Computed values

Formula & Space group & System & Method & Remark & Result \\
\hline
amorphous mixed oxide of indium, gallium and zinc in the atomic proportions 2:3:1 & - & O atom (bonded to 2 In and 1 Ga; 2.66 Å from the defect) at interstitial H (charge -1; as a hydroxyl; nearest metals Zn at 2.4 Å, Ga at 2.6 Å, In at 2.7 Å, In at 2.8 Å and Ga at 3.0 Å) & LAK on r2SCAN geometries & such values missed their lab check; a learned potential made the glass; it may ionize in a larger cell; metals trap two of the electrons, and in HSE06 such forms are almost never as stable as charge +1 & C_Q(¹⁷O) 4.72 MHz \\
ZrSSe (Se-Zr-S from the top) on SnS2 halfway between AbC AbC and AbC BcA stacking & - & stacking listed bottom to top, anions in uppercase, layers strained to a common in-plane lattice constant & rev-vdW-DF2 & not checked against measurements; sensitive to the choice of valence shells & total energy relative to the AbC AbC-stacked bilayer 24.91 meV per unit cell; vertical separation between the closest atomic planes of neighboring layers 3.065 angstrom \\
CH2OH on Ru(0001) with 1.9 chd nm⁻² preadsorbed & - & 1.59 nm² cell, chd: 1,3-cyclohexadiene & rev-vdW-DF2 & this method missed its lab check on clean surfaces & formation energy E_f with respect to gaseous CH4, H2O and H2 0.95 eV \\
AlH3Cl* → AlH2Cl* + H* on the Al-terminated Ni2Al3(10-11) surface & - & - & r2SCAN+rVV10//rev-vdW-DF2 & the same calculation in rev-vdW-DF2 missed its lab check & intrinsic activation energy of the surface step, from the adsorbed reactant 0.56 eV \\
monolayer AlGaS2Se in the α-In2Se3 structure (bottom to top: S-Al-Se-Ga-S) & - & relaxation started from the polar configuration with the tetrahedral metal site below the octahedral one & PBEsol with spin-orbit coupling & not checked against measurements; another form is lower than the polar one & VBM at Γ relative to the vacuum level above -5.996 eV; energy of the conduction band bottom at M with the top-side vacuum level set to zero -5.211 eV \\
interstitial oxygen near the interface of SiO2 with Si0.75Ge0.25(110) pseudomorphically strained to Si & - & 1.8 Å into Si0.75Ge0.25 from interface 1, Si coordination 2 (charge 0) and 2 (charge -2) & HSE06 & one site in one model; this method missed its lab check & effective Hubbard correlation energy U of the defect at charge -1 -1.29 eV \\
H-covered InN(0001) & - & reaction GaCl(g) + H* → GaHCl* (insertion in a surface bond) at a surface In atom, H on three top atoms in four, 1.30 nm² cell & r2SCAN+rVV10 & - & Bader net atomic charge on the reacting In atom, transition state 1.40 e; Bader net atomic charge on the reacting H atom, transition state -0.33 e; Bader net atomic charge on the reacting Ga atom, transition state 0.76 e \\
Al(C2H5)2(a) → Al(C2H5)(a) + C2H5(a) at the Al-terminated NiAl(100) surface & - & - & optB88-vdW//rev-vdW-DF2 & the same calculation in rev-vdW-DF2 missed its lab check & intrinsic activation energy of the surface step, from the adsorbed reactant 0.07 eV \\
6-layer MoS2 in the AbA–BcB–CaC–AbA–BcB–AbA stacking order (bottom to top) & - & atomic planes listed from the bottom, A/B/C for anions and a/b/c for cations & rev-vdW-DF2 & not checked against measurements & a (fixed at the monolayer value) 3.163 angstrom; change in electrostatic potential from the bottom vacuum to the top vacuum -190.0 mV; 2D sheet polarization normal to the plane (positive toward the top) -1.682 pC/m \\
fluorine-terminated anatase TiO2(101) with 5.2 terminal and 5.2 bridging F atoms per square nanometre & - & surface Ti atom (bonded to 2 F and 4 O, and to O of the adsorbate; 1.5 Å below the adsorbate-free surface's top heavy atom) beside intact adsorbed HCOOH, adsorbed at an areal density of 0.86/nm² & r2SCAN ΔSCF on r2SCAN+rVV10 geometries & its lab check passed, but had no case like this; its calibration, in a metal, may not carry over; functionals disagree widely; less sure for a transition metal in a compound & binding energy Eb of the titanium 2p3/2 level with respect to the vacuum level of the surface without adsorbates (calibrated to one measured line) 465.90 eV \\
beta-Si3N4 & #176 & vacancy-Hf pair (V_N–Hf_Si), at the N site with 3 Si neighbors (average distance 1.74 Å), spin moment 0 μB in the -1 charge state and 1 μB in the -2 charge state, with the -1 charge state in a metastable structure & HSE06 & such energies were too low in their lab check & Eem^vert (e⁻ capture, initial q = -1) 0.55 eV; optical ionization energy (vertical) for electron detrapping from charge -2 1.86 eV; vertical transition energy for radiative hole capture, initial charge state -2 3.90 eV; vertical valence-band-to-defect transition energy, initial charge -1 5.22 eV \\
reaction ScCp3* → Sc(cyclo[CCHCHCHCH])Cp2* + H* on Al/Sc-terminated Al3Sc(111) precovered with 3.4 C2H5 per nm² & - & 2.03 nm² of surface per periodic cell & r2SCAN+rVV10//rev-vdW-DF2 & the same calculation in rev-vdW-DF2 missed its lab check on clean surfaces' barriers; the layer rearranges into a higher form than its reference, and a lower one may exist; the surface itself rearranges & intrinsic activation energy of the surface step, from the adsorbed reactant 0.93 eV \\
Al1 N1 & - & Mg-Mg pair (Mg_Al–Mg_Al), charge +1, spin 3/2, about C1 symmetry, nucleus: Mg with 4 N at 1.97 to 2.13 Å, part of the defect, 2.05 Å from the atom with the most spin & DD-PBE0 on HSE06 geometries & - & ²⁵Mg quadrupolar coupling constant CQ -13.7 MHz; ∫(ρ↑ − ρ↓) dV over the atom's Voronoi cell 0.041 electrons \\
zircon (ZrSiO4) & - & F-Al pair (F_O–Al_Si), charge 0, atom: Al with 3 O at 1.70 Å and 1 F at 1.76 Å, part of the defect & PBEsol ΔSCF on r2SCAN geometries & such values missed their lab check, which had only other elements & Al 2p core-level shift with respect to Al_Si in the -1 charge state 1.07 eV \\
4H-SiC & - & Ge-F pair (Ge_Si–F_C), ground-state structure at each charge state q & r²SCAN & its two charges lie on unlike sites or axes; not checked against measurements & (3+/+) thermodynamic transition level above the valence band edge 0.46 eV; pressure coefficient of ε(+3/+1) − EV -2 meV/GPa; ∂(E_CBM − ε(+3/+1))/∂P 4 meV/GPa \\
gas-phase ion-pair formation e⁻ + SiF3(iPr-amd) → SiF3⁻ + iPr-amd⁺ (rearranged) + e⁻ & - & iPr-amd: N,N'-diisopropylacetamidinato & r2SCAN-D4//ωB97X-D3(BJ) & not checked against measurements & reaction threshold energy from thermochemistry at 0 K 8.00 eV \\